GdRu3B2 (space group P6/mmm), Al substituting for B, 1 in 12 by MACE-MPA-0 (machine-learned potential) -> substitution energy 1.0 eV
TiNb2WC2 (space group Pm, no. 6), neutral missing carbon atom (next to 2 Nb, 1 Ti and 3 W), 24 atoms per supercell by DFT (PBEsol) -> mean density of states in a window of roughly ±0.4 eV centred on EF 0.669 states/eV per atom